{"compound": "monoclinic TiAl7", "space_group": "P2/m", "method": "HSE06", "calculated energy gap [eV]": 0.0}
{"compound": "KRbS", "space_group": "P42/mmc", "method": "DSH", "calculated energy gap [eV]": 4.3}
{"compound": "trigonal SnHgS2", "space_group": "P-3m1", "method": "LDA (VWN)", "calculated energy gap [eV]": 0.2}
{"compound": "Cd2Zn4S2TeSe3", "space_group": "C2", "method": "HSE06", "calculated energy gap [eV]": 1.9}
{"compound": "monoclinic In3AlAs4", "space_group": "Pm", "system": "at the lattice parameters of In3AlSb4", "method": "HSE06", "calculated energy gap [eV]": 0.0}
{"compound": "chalcostibite CuSbS2", "method": "DD-r2SCANH", "calculated energy gap [eV]": 1.4, "observed": "band gap = 1.5 eV (approximate)"}
{"compound": "orthorhombic GeSiO4", "space_group": "Pmmm", "method": "HSE06", "calculated energy gap [eV]": 5.2}
{"compound": "trigonal Mo2SSe2Te", "space_group": "P3m1", "method": "BEEF-vdW", "calculated energy gap [eV]": 0.0}
{"compound": "cubic MgPdNiIn", "space_group": "F-43m", "method": "HSEsol", "calculated energy gap [eV]": 0.0}
{"compound": "orthorhombic HfPb2GeO8", "space_group": "Cmm2", "system": "at the lattice parameters of HfSn2GeO8", "method": "mBJ", "calculated energy gap [eV]": 2.2}
{"compound": "BeZnGe2As4", "space_group": "I-4", "system": "+0.5% uniaxial strain along [110]", "method": "HSE06", "calculated energy gap [eV]": 1.3}
{"compound": "orthorhombic LuScTe2BrCl", "space_group": "Pmm2", "system": "under biaxial strain of +3% in the (001) plane, other dimensions fixed", "method": "r2SCAN+rVV10", "calculated energy gap [eV]": 1.0}